| compound | symmetry | system | method | remark | result |
|---|---|---|---|---|---|
| AlRu₂Sc₃ | P4/mmm | (110) surface plane, 9.1 Å film | SOGGA | doubtful: it includes the strain energy of another functional's geometry | γ_surf 2.00 J m-2 |
| Ga₂Ir₄Ca₄SiGe | I4mm | - | MACE-MPA-0 (machine-learned potential) | - | K_0 66 GPa |
| BiInCuCo | Pmn2₁ | - | DFT (r2SCAN) | - | E_f 0.25 eV atom⁻¹ |
| Sn₃AuCa₃Ge₂ | P-62m | (10-10) surface plane, 6.5 Å film | hybrid DFT (HSE06) | - | computed band gap 0.00 eV |
| Cu₃NiCo | R3m | (11-20) surface plane, 5.0 Å film | DFT (r2SCAN) | - | computed band gap 0.00 eV |
| MgPdO3 | R-3 | - | DFT (PBEsol) | - | elastic constant C33 222.1 GPa; elastic constant C44 82.50 GPa; maximum zone-centre vibrational frequency of the computational cell 646.9 cm^-1; Voigt-Reuss-Hill Poisson ratio ν_VRH 0.308; longitudinal sound velocity v_l (polycrystalline) 6.894 km/s; S-wave velocity of the polycrystalline material 3.634 km/s |
| WNbTa₂Se₈ | Pmm2 | point defect Bi_Se (next to 1 Ta and 2 W), 1 in 16 | rev-vdW-DF2 | - | density of states within about 0.4 eV of the Fermi energy 0.588 states/eV per atom |
| ScPt5As | P4/mmm | - | DFT (PBEsol) | - | V/N 15.9 Å³/atom |